At the HISS level, the (1 0 0) surface of GaAl₄As₃Sb₂ (I4̄m2, No. 119) (8.3 Å thick layer) shows an ionization potential of 5.61 eV.
According to DFT-HSE06, indium substituting for cadmium (In_Cd) in Rb₂SrCdAs₂ (P4̄m2, No. 115) (sublattice concentration 1/4) has a calculated largest spacing between adjacent energy levels near the Fermi level of 0.837 eV and a calculated HOMO-LUMO gap of 0.000 eV.
According to DFT-HSE06, RbSnCl₃ (P2₁/m, No. 11) has a calculated minimum vertical band gap of 3.904 eV.
At the HISS level, vanadium substituting for zirconium in a sheet of Hf₂ZrS₄Se₂ (sublattice concentration 1/4) (remark: doubtful: the run may have ended in a false, metastable or unconverged electronic or spin state) shows an ionization potential of 7.07 eV.
At the BLYP level, W₂PtAl₃ (R3̄m, No. 166) shows a density of states within about 0.4 eV of the Fermi energy of 0.405 states/eV per atom.
According to DFT-HSE06, the (3 1 1) surface of L12 TiIr₃ (5.8 Å thick layer) has a density of states within about 0.2 eV of the Fermi energy of 0.432 states/eV per atom.
At the HSEsol level, MgV₂HfO₆ (R3, No. 146) shows a calculated HOMO-LUMO gap of 2.132 eV and a maximum local spin moment of 1.662 μB.
At the DFT-PBEsol level, Sr₃GaO (Pm3̄m, No. 221) shows an average volume per atom of 26.0 Å³ per atom.
According to DFT-r2SCAN, the (10-11) surface of BaGa3 (P63/mmc) (7.3 Å film) has a specific surface energy of 0.57 J/m².
At the r²SCAN+D3(BJ) level, P substituting for S (site 1 of 4) in HfZr2TiS8 (P-3m1) (1 in 24) shows a lattice parameter a of 3.603 angstrom, a lattice parameter c of 22.95 angstrom, a ⟨d⟩ from the doped site to its 3 NNs of 2.547 angstrom and a ΔV/V (per-atom volumes) of -1.122 %.
According to PBEsol+DMFT, Ca₄MnCu₅Ni₂As₈ (I4̄2m, No. 121) has a calculated E_gap of 0.00 eV.
According to DFT-r2SCAN, lead substituting for zinc (Pb_Zn) in ZnSe (6.25% Pb substitution) has a lattice parameter a of 5.735 angstrom, a ⟨d⟩ from the doped site to its 4 NNs of 2.868 angstrom and a ΔV/V (per-atom volumes) of 3.755 %.
At the PBEsol+DMFT level, gallium substituting for cobalt (Ga_Co) (site 1 of 5) in Fe₃Co₅ (P4mm, No. 99) (sublattice concentration 1/20) shows a largest long-lived d-shell local moment in the paramagnetic state of 2.385 μB and a maximum short-time (τ = 0) d-shell moment of 2.668 μB.
At the PET-OMAD-S (machine-learned potential) level, tin substituting for gallium (Sn_Ga) in Ta₄ZnGaC₂ (P6̄m2, No. 187) (sublattice concentration 1/4) shows a ΔE_sub of 0.54 eV.
According to DFT-PBEsol, the (0 0 1) surface of YPt₂Ge (Pnma, No. 62) (8.3 Å thick layer) (remark: doubtful) has a density of states within about 0.2 eV of the Fermi energy of 0.405 states/eV per atom.
At the PET-MAD-S 1.6+D3(BJ) (machine-learned potential) level, Be₂Zn₃SSe₄ (Cm, No. 8) shows a Hill-averaged shear modulus GH of 40.82 GPa, a Young's modulus E in the Hill approximation of 102.9 GPa, a Poisson's ratio (Voigt–Reuss–Hill average) of 0.261, a polycrystalline longitudinal elastic wave velocity vl of 5.113 km/s, a S-wave velocity of the polycrystalline material of 2.908 km/s and a θD^el of 358.6 K.
At the DFT-HSE06 level, Co₅Pd₃ (P3m1, No. 156) (remark: doubtful: the run may have ended in a false, metastable or unconverged electronic or spin state) shows a density of states within about 0.2 eV of the Fermi energy of 0.301 states/eV per atom, a spin polarization near the Fermi level of -24.87 % and a maximum local spin moment of 2.249 μB.
According to DFT-r2SCAN, cadmium substituting for zinc (Cd_Zn) in Zr₅ZnSb₃ (P6₃/mcm, No. 193) (sublattice concentration 1/4) has a density of states within about 0.4 eV of the Fermi energy of 0.485 states/eV per atom.
At the DFT-r2SCAN level, Ca substituting for K in KNa4I5 (Immm) (1 in 5) (remark: doubtful) shows a ΔE_sub of 1.66 eV.
At the DFT-r2SCAN level, the (112̄0) surface of HfTaGaC (P3̄m1, No. 164) (7.9 Å thick layer) shows an average nearest-neighbor distance of 2.281 angstrom, a film thickness measured between the outermost atomic centers of 6.546 angstrom and a shortest interatomic distance of 2.082 angstrom.
According to DFT-r2SCAN, V₆Cr₃MoAl₂ (I4mm, No. 107) has a ΔEf of -0.08 eV/atom.
According to HISS, the (001) surface of Cu2HfSSe2 (C2/m) (6.6 Å film) has an electron affinity (EA) of 3.45 eV.
At the DFT-HSE06 level, beryllium substituting for aluminum (Be_Al) in A15 Nb₃Al (Pm3̄n, No. 223) (sublattice concentration 1/8) shows a density of states within about 0.4 eV of the Fermi energy of 0.864 states/eV per atom.
At the EV93 level, Nb₂CoIrPb₂ (P4̄m2, No. 115) (remark: doubtful) shows a reciprocal of the direction-averaged inverse hole effective mass of 0.417 m_e.